DFT results

## PdSnTe4 (space group #12)
HSE06+D3(BJ) results
density of states within about 0.2 eV of the Fermi level: 0.140 states/eV per atom

## TaNbSiC3 (space group P3m1)
SCAN+rVV10 results
density of states within about 0.2 eV of the Fermi level: 0.441 states/eV per atom

## LaYBi2 (space group #166)
mBEEF results
density of states within about 0.2 eV of the Fermi level: 0.125 states/eV per atom

## CaGeO (space group #129)
LDA results
density of states within about 0.2 eV of the Fermi level: 0.206 states/eV per atom

## BaScMg2In2 (space group P-3m1)
LDA results
density of states within about 0.2 eV of the Fermi level: 0.672 states/eV per atom

## La3AlO (space group #221)
LAK results
density of states within about 0.2 eV of the Fermi level: 0.585 states/eV per atom

## Cu3Au-type TiPt3
optB86b-vdW results
density of states within about 0.2 eV of the Fermi level: 0.453 states/eV per atom
mean Fermi velocity: 2.491 10⁵ m/s

## TiTa2W3 (space group #164)
r²SCAN results
density of states within about 0.2 eV of the Fermi level: 1.018 states/eV per atom
Drude plasma energy (mean over directions): 5.986 eV
Drude plasma energy (in the basal plane): 6.274 eV
Drude plasma energy (along c): 5.364 eV
resistivity times mean free path, ρλ (mean over directions): 7.075 10⁻¹⁶ Ω m²
resistivity times mean free path, ρλ (in the basal plane): 6.387 10⁻¹⁶ Ω m²

## fluorite-type PtIn2, uniaxial strain ε = +0.75% along [110]
r2SCAN+SOC results
density of states within about 0.2 eV of the Fermi level: 0.370 states/eV per atom
mean Fermi velocity: 11.33 10⁵ m/s
energy relative to the unstrained cell: 0.327 meV/atom
uniaxial stress, positive in tension: 0.646 GPa

## Cr3PtN (space group Pm-3m)
r2SCAN+SOC results
remark: not the ground state; doubtful
density of states within about 0.2 eV of the Fermi level: 1.402 states/eV per atom

## rhombohedral Sb (space group R-3m), +3.38% shear strain between [1-100] and [0001]
HSE results
density of states within about 0.2 eV of the Fermi level: 0.051 states/eV per atom
energy relative to the unstrained cell: 3.562 meV/atom
shear stress: 1.069 GPa

## TiPtPd2 (space group P4/mmm)
r²SCAN results
remark: doubtful: the average over energy may be far from the value at the Fermi level itself, and can even change the other way
density of states within about 0.2 eV of the Fermi level: 0.350 states/eV per atom
mean Fermi velocity: 2.669 10⁵ m/s

## ReFePd (space group P3m1), on the lattice of ReFeNi
r²SCAN results
density of states within about 0.2 eV of the Fermi level: 0.875 states/eV per atom
mean Fermi velocity: 4.126 10⁵ m/s

## B1 zirconium(III) nitride
GGA-PBEsol results
density of states within about 0.2 eV of the Fermi level: 0.325 states/eV per atom
mean Fermi velocity: 10.39 10⁵ m/s

## IrSn2 (space group #225)
optB86b-vdW results
density of states within about 0.2 eV of the Fermi level: 0.464 states/eV per atom
mean Fermi velocity: 7.278 10⁵ m/s

## MoCoRh5Pb (space group #47)
LDA results
density of states within about 0.2 eV of the Fermi level: 0.783 states/eV per atom

## Bi4Se2S (space group R-3m), at 3 GPa
HSE06+D3(BJ) results
density of states within about 0.2 eV of the Fermi level: 0.060 states/eV per atom

## TiAs (titanium monoarsenide) (space group #194), uniaxial strain ε = +4.5% along [11-20]
HSE results
density of states within about 0.2 eV of the Fermi level: 0.328 states/eV per atom
energy relative to the unstrained cell: 14.51 meV/atom
uniaxial stress, positive in tension: 6.567 GPa

## YPtAs (space group #187)
rSCAN results
density of states within about 0.2 eV of the Fermi level: 0.360 states/eV per atom
mean Fermi velocity: 5.452 10⁵ m/s

## LaAgZnGa2 (space group I-4m2)
GGA-PBEsol results
density of states within about 0.2 eV of the Fermi level: 0.383 states/eV per atom
shear modulus (Hill average): 43.50 GPa
Young's modulus (Hill average): 111.6 GPa
elastic constant C11: 144.2 GPa
elastic constant C12: 41.19 GPa
elastic constant C13: 68.09 GPa

## NbO (space group Pm-3m), +2% biaxial strain in the (110) plane
HSE results
density of states within about 0.2 eV of the Fermi level: 0.235 states/eV per atom
energy relative to the unstrained cell: 15.77 meV/atom
mean in-plane stress, positive in tension: 10.00 GPa

## HfNbMn2 (space group #123)
rev-vdW-DF2 results
density of states within about 0.2 eV of the Fermi level: 0.813 states/eV per atom
mean Fermi velocity: 3.636 10⁵ m/s
spin polarisation near the Fermi level: -16.20 %
largest spin moment on one atom: 0.258 μB

## Nb2N (niobium subnitride) (space group #166)
SOGGA results
density of states within about 0.2 eV of the Fermi level: 0.635 states/eV per atom
mean Fermi velocity: 4.487 10⁵ m/s
Drude plasma energy (mean over directions): 5.392 eV
Drude plasma energy (in the basal plane): 5.379 eV
Drude plasma energy (along c): 5.418 eV
resistivity times mean free path, ρλ (mean over directions): 8.629 10⁻¹⁶ Ω m²

## ordered Mg0.25Hg0.75O (space group #65)
HSE results
density of states within about 0.2 eV of the Fermi level: 0.056 states/eV per atom